DFT results

With DFT-r2SCAN, we obtain for a Zn atom (bonded to 4 O; 3.18 Å from the defect) at interstitial H (charge -1; as a hydroxyl; nearest metals Zn at 2.5 Å, In at 2.7 Å, Zn at 2.7 Å, Ga at 3.0 Å and Zn at 3.2 Å) in low-density a-InGaZnO₄ (ρ = 5.24 g/cm³) (remark: such values missed their lab check; a learned potential made the glass; metals trap two of the electrons, and in HSE06 such forms are almost never as stable as charge +1; includes a lasting rearrangement of the glass) a nuclear quadrupole coupling constant C_Q of ⁶⁷Zn of 18.2 MHz and an asymmetry parameter of the nuclear quadrupole interaction of 0.31.